Computed values

Formula & Case & Theory & Remark & Result \\
\hline
amorphous ITZO (In:Sn:Zn = 70:18:12) & - & r²SCAN with HSE06's shift & a learned potential made the glass & refractive index n at λ = 633 nm 2.143 \\
amorphous hafnium tantalum zirconium oxide (Ta/(Hf+Ta+Zr) = 0.17, Zr/(Hf+Ta+Zr) = 0.17) & - & r²SCAN+rVV10 & a learned potential made the glass & harmonic lattice specific heat C$_{V}$ at 100 K 0.123 J g⁻¹ K⁻¹; harmonic lattice specific heat C$_{V}$ at 150 K 0.184 J g⁻¹ K⁻¹; harmonic lattice specific heat C$_{V}$ at 200 K 0.231 J g⁻¹ K⁻¹; harmonic lattice specific heat C$_{V}$ at 250 K 0.267 J g⁻¹ K⁻¹; harmonic lattice specific heat C$_{V}$ at room temperature 0.293 J g⁻¹ K⁻¹; harmonic lattice specific heat C$_{V}$ at 400 K 0.327 J g⁻¹ K⁻¹ \\
amorphous silicon boron aluminum oxide (B/(Si+B+Al) = 0.45, Al/(Si+B+Al) = 0.05) & - & r²SCAN+rVV10 & a learned potential made the glass; the cells have voids; this method failed its lab check; its conductivities tend to be low & k$_{AF}$ (T = 300 K) 0.766 W m⁻¹ K⁻¹; coefficient of thermal diffusivity at room temperature 0.459 mm²/s \\
amorphous HZO (Hf:Zr = 88:12) & - & r²SCAN+rVV10 & a learned potential made the glass; this method failed its lab check; its conductivities tend to be low & k$_{AF}$ (T = 300 K) 0.886 W m⁻¹ K⁻¹; coefficient of thermal diffusivity at room temperature 0.344 mm²/s \\
amorphous Al$_{2}$O$_{3}$ & nitrogen interstitial (N$_{i}$), averaged over sites & HSE & this method missed its lab check; a learned potential made the glass & vertical CTL (+1 → 0) vs. VBM 4.52 eV; E$_{c}$ − E$_{vert}$(+1→0) 0.97 eV; vertical CTL (0 → -1) vs. VBM 4.85 eV; E$_{c}$ − E$_{vert}$(0→-1) 0.61 eV; vertical CTL (-1 → 0) vs. VBM 0.94 eV; E$_{c}$ − E$_{vert}$(-1→0) 4.56 eV \\
amorphous hafnium aluminum oxide (Al/(Hf+Al) = 0.38) & - & r²SCAN+rVV10 & a learned potential made the glass & harmonic lattice specific heat C$_{V}$ at 500 K 0.408 J g⁻¹ K⁻¹; harmonic lattice specific heat C$_{V}$ at 600 K 0.425 J g⁻¹ K⁻¹ \\
amorphous Si$_{0.325}$C$_{0.675}$:H (23 at.% H, 2.574 g/cm3) & - & r²SCAN+rVV10 & a learned potential made the glass & harmonic lattice specific heat C$_{V}$ at 100 K 0.171 J g⁻¹ K⁻¹; harmonic lattice specific heat C$_{V}$ at 150 K 0.337 J g⁻¹ K⁻¹; harmonic lattice specific heat C$_{V}$ at 200 K 0.504 J g⁻¹ K⁻¹; harmonic lattice specific heat C$_{V}$ at 250 K 0.661 J g⁻¹ K⁻¹; harmonic lattice specific heat C$_{V}$ at room temperature 0.802 J g⁻¹ K⁻¹; harmonic lattice specific heat C$_{V}$ at 400 K 1.03 J g⁻¹ K⁻¹ \\
amorphous ITZO (Zn:In:Sn = 64:18:18) & - & r²SCAN+rVV10 & a learned potential made the glass & mean Z*_In 3.22 e; mean Z*_O -2.09 e; mean Z*_Sn 3.94 e; mean Z*_Zn 2.15 e \\